| formula | case | theory | remark | result |
|---|---|---|---|---|
| clean Mo(110) single-crystal surface | ordered monolayer of the carboxylic acid C12H22O2 (R-COOH → RCOO* + ½ H2, R = undec-10-enyl) | r²SCAN+rVV10 on rev-vdW-DF2 geometries | this kind of calculation missed its lab check; at one density or more, a carboxylate has bent over, and binds through its carbon too | packing density with the lowest energy per molecule (out of 3.58, 4.09 and 4.77) 3.58 molecules/nm² |
| amorphous In-Ga-Zn-O (In:Ga:Zn = 10:1:1) | Ga atom (bonded to 4 O; 2.57 Å from the defect) at interstitial H (charge -1; as H on metal; nearest metals In at 1.9 Å, In at 2.1 Å, Ga at 2.3 Å, Ga at 2.6 Å and In at 2.8 Å) | r2SCAN | not checked against measurements; a learned potential made the glass; usually not the lowest form at this charge; without the cell's charged background, about 0.2 eV higher per unit of positive charge; with the core hole its sign may differ | initial-state Ga 1s binding-energy shift (relative to its element's mean in the defect-free film) -0.01 eV; initial-state Ga 1s binding-energy shift (relative to the same atom without the defect) 0.28 eV |
| Sn/1T-PtS2 monolayer (single adatom) | - | transition-state theory on r²SCAN+rVV10 | this method missed its lab check on barriers; may depend on the cell and k-mesh | rate per path of hopping in the easiest direction (25 °C) 4.6e+10 s⁻¹; rate per path of hopping in the easiest direction (100 °C) 1.1e+11 s⁻¹ |
| shorted MIM capacitor with a wurtzite Al0.67Sc0.33N(0001) dielectric and Pt(111) electrodes | 8 cation planes thick, ordered alloy with zigzag chains of the rarer cation, fcc Pt strained to fit the film, abrupt single-domain model, polarized from bottom to top, with one N moved from the film's outermost layer into the electrode at the top interface, one per 55 Å², neutral cell | spin-polarized r²SCAN+rVV10 on geometries relaxed without spin | not checked against measurements | energy to move that N into the electrode 3.11 eV |